Nb₄MoC₄(001) surface (space group I4/m) | the study of adsorption in HSE06+D4 (starting from r2SCAN's structures) | adsorption energy of O by HSE06+D4: -1.02 eV | adsorption energy of OH by HSE06+D4: -1.11 eV | adsorption energy of O less that of OH by HSE06+D4: 0.09 eV
V3C (space group Cmcm), (010) surface | the study of adsorption in HSE06+D4 (starting from r2SCAN's structures) | adsorption energy of O by HSE06+D4: -3.38 eV
kesterite Ag₂ZnSnTe₄(100) surface | the study of adsorption in HSE06+D4 (starting from r2SCAN+rVV10's structures) | adsorption energy of O by HSE06+D4: 1.38 eV | adsorption energy of S by HSE06+D4: -0.54 eV | adsorption energy of O less that of S by HSE06+D4: 1.922 eV
Sc2Se3 (space group Fddd), (100) surface | the study of adsorption in HSE06+D4 (starting from r2SCAN+rVV10's structures) | adsorption energy of O by HSE06+D4: 1.20 eV | adsorption energy of S by HSE06+D4: -0.23 eV | adsorption energy of O less that of S by HSE06+D4: 1.435 eV
Sc₂OsPb(110) surface (space group Fm3̄m) | the study of adsorption in HSE06+D4 (starting from r2SCAN's structures) | adsorption energy of O by HSE06+D4: -2.644 eV
TiTa₅C₆(131) surface (space group C2/m) | the study of adsorption in HSE06+D4 (starting from r2SCAN's structures) | adsorption energy of O by HSE06+D4: -0.05 eV
BeSiAsP(010) surface (space group Cc), slab: large | the study of adsorption in HSE06+D4 (starting from r2SCAN's structures) | adsorption energy of O by HSE06+D4: 0.06 eV | adsorption energy of S by HSE06+D4: -0.46 eV | adsorption energy of O less that of S by HSE06+D4: 0.52 eV
Sc₅ZrN₄(100) surface (space group C2/m) | the study of adsorption in HSE06+D4 (starting from r2SCAN's structures) | adsorption energy of O by HSE06+D4: -4.06 eV
AuP(121) surface (space group Imma) | the study of adsorption in HSE06+D4 (starting from r2SCAN's structures) | adsorption energy of O by HSE06+D4: 0.87 eV | adsorption energy of S by HSE06+D4: -0.18 eV | adsorption energy of O less that of S by HSE06+D4: 1.054 eV
Ga₂SnTe(110) surface (space group I4̄2d) | the study of adsorption in HSE06+D4 (starting from r2SCAN+rVV10's structures) | adsorption energy of O by HSE06+D4: 0.29 eV | adsorption energy of S by HSE06+D4: -0.70 eV | adsorption energy of O less that of S by HSE06+D4: 0.99 eV
antiperovskite La₃InO(111) surface (space group Pm3̄m) | the study of adsorption in HSE06+D4 (starting from r2SCAN+rVV10's structures) | adsorption energy of O by HSE06+D4: -3.65 eV
Ta₂V₃C₄(312̄) surface (space group C2/m) | the study of adsorption in HSE06+D4 (starting from r2SCAN's structures) | adsorption energy of O by HSE06+D4: -1.51 eV